[r2SCAN+rVV10] α-cristobalite SiO2(101) with 4.9 single Si-OH groups per nm², etch step (*CH2)2(*O)SiF + H2O(g) → (*CH2)(*O)SiF(OH) + *CH3 (H2O breaking the Si-C back bond; CH2 in place of two of the site's O neighbours), A = 1.63 nm² per surface cell: length of the new Si-O bond in the product = 1.62 Å, length of the new C-H bond in the product = 1.08 Å